Computed values

Compound & Symmetry & Theory & Remark & Result & experiment \\
\hline
Cs2PdAg2 & R-3m & r2SCAN+rVV10 & - & ρ 4.73 g cm⁻³; signed distance to the hull of all other phases (positive above) 56 meV atom⁻¹; energy of cohesion 2.46 eV/atom; DOS(EF) 0.31 per eV per atom & - \\
ordered W₀.₈₇₅Mo₀.₁₂₅Se₂ & P6̄m2 & r2SCAN+rVV10 & - & K0 52 GPa & - \\
Hf₂Ir & Fd3̄m & DFT-r2SCAN & - & V/N 19.6 Å^3/atom & - \\
Ti₂SnO₅ & Pmmn & G0W0 from r2SCAN (with r2SCAN's spin-orbit coupling added) & - & theoretical lowest direct energy gap at the G0W0 level including spin–orbit interaction 3.63 eV; theoretical difference between the direct and fundamental band gaps (G0W0+SOC) 0.45 eV & - \\
Er₂CdS₄ & Fd3̄m & DFT-HSE06 & 4f levels left out & theoretical Eg (direct) 2.09 eV; theoretical Eg (with SOC) 2.04 eV & optical gap = 1.8 eV (spinel, approximate, optical absorption) \\
Li4CrO5 & P-1 & r2SCAN+rVV10 & - & V/N 8.2 Å^3/atom & - \\
BaSrMgWO6 & F-43m & DFT-HSE06 & - & V/N 12.8 Å^3/atom & - \\
Co₃Pd₄ & C2/m & DFT-r2SCAN & - & magnetic moment 1.07 μ_B/atom & - \\